Computed values

PET-OMat-S (machine-learned potential) run on R-niobium pentoxide (space group C2/m, No. 12), under uniaxial strain of +2% in the [100] direction, other dimensions fixed finished: E(ε) − E(0) = 4.574 meV atom⁻¹, axial stress under uniaxial loading (tensile positive) = 4.954 GPa
SevenNet-l3i5 (machine-learned potential) run on GaBiO4 (space group P3121, No. 152) finished: polycrystalline shear modulus in the Voigt-Reuss-Hill approximation = 4.45 GPa, Hill Young's modulus EH = 12.23 GPa, single-crystal elastic constant C11 = 18.96 GPa, single-crystal elastic constant C12 = 14.62 GPa, single-crystal elastic constant C13 = 10.42 GPa, single-crystal elastic constant C33 = 42.21 GPa
SevenNet-l3i5 (machine-learned potential) run on WRe (space group Cmmm, No. 65), +2% biaxial strain parallel to (100), zero out-of-plane strain finished: lowest q = 0 optical phonon frequency ν_opt (minus sign if imaginary) = 53.11 1/cm
GW (G0W0 from PBE) run on strontium lanthanum gallate (space group I4mm, No. 107) finished: calculated bandgap energy = 5.22 eV